Calculated properties

[HSE06-D3(BJ)//r2SCAN+rVV10] α-cristobalite SiO2(101) with 4.9 Q3 silanols (single Si-OH) per nm², reaction O-SiMe3* + NH3 → O-H* + SiMe3(NH2) (inhibitor's displacement; following O-H* + SiMe3(NMe2) → O-SiMe3* + HNMe2; the grafted Si is bonded to one O of the surface), 1.63 nm² supercell (remark: not checked against measurements): energy of adsorption before reaction, with negative values for bound states = -0.70 eV, overall reaction energy, from separated reactants to separated products = 1.13 eV, energy of the adsorbed products relative to the separated reactants, before desorption = 0.22 eV, desorption energy E_des (gaseous product) = 0.90 eV